Calculated properties

compound; symmetry; system; functional; remark; result
orthorhombic perovskite CoF3Na(100) slab; -; 11.2 Å slab; DFT (r2SCAN); not the ground state; electron affinity 3.86 eV
MoFeGa; P-62m; neutral Fe vacancy (next to 2 Fe, 6 Ga and 3 Mo), 27-atom cell; DFT (PBEsol); -; "mean outward shift of the defect site's first shell of neighbours -0.037 Å; largest shift of a host atom 0.192 Å"
Ca2Rh; I4/mcm; neutral Ca vacancy, 24-atom cell; HISS; -; density of states within about 0.4 eV of the Fermi level 0.431 states/eV per atom
CaPdY2(110) slab; P4/mmm; 7.5 Å slab; TM; -; work function 3.03 eV
Ir2PdTi3; P4/mmm; neutral Pd on the Ir site, simulation box of 24 atoms; DFT (LDA); -; density of states within about 0.4 eV of the Fermi level 1.077 states/eV per atom
Nb4N5; I4/m; (100) surface, 13.7 Å film; hybrid DFT (HSE06); -; calculated band gap 0.00 eV
P4Ru6Sc; P-6m2; neutral H interstitial, simulation box of 33 atoms; HSE12s; -; density of states within about 0.4 eV of the Fermi level 0.281 states/eV per atom
Hg2SO4; P2/c; neutral Hg vacancy, 28-atom cell; B3LYP; -; "calculated widest gap near the Fermi level 3.167 eV; calculated gap between filled and empty levels 3.167 eV"
ScInZnSe3; P21/m; (010) surface, 5.8 Å film; HSEsol; -; electron affinity 3.40 eV
Ga3PAsSb; P-4m2; neutral P-on-As antisite, 24-atom cell; B3PW91; -; "calculated widest gap near the Fermi level 1.250 eV; calculated gap between filled and empty levels 1.250 eV"
LuVO4; C2/c; Ir substituting for V, 1 in 4; vdW-DF-cx; -; calculated gap between filled and empty levels 0.074 eV
Zr6Ti12O; R-3m; (11-20) surface, 9.0 Å film; HISS; doubtful: it includes the strain energy of another functional's geometry; surface energy 1.92 J/m²
AlCu2GaSc4; R-3m; neutral Al vacancy defect, 32-atom cell, μ_i = μ_i(pure element); DFT (PBEsol); -; formation energy 1.84 eV
Hf2AlSi2; Immm; (100) surface, 9.6 Å film; DFT (r2SCAN); -; density of states within about 0.2 eV of the Fermi level 0.457 states/eV per atom
Mo2Ni3Pt4; C2/m; -; HISS+SOC; -; calculated band gap 0.00 eV
CdSnZnO3; P21/m; -; HSE06+D3(BJ); -; "calculated widest gap near the Fermi level 1.679 eV; calculated gap between filled and empty levels 1.679 eV"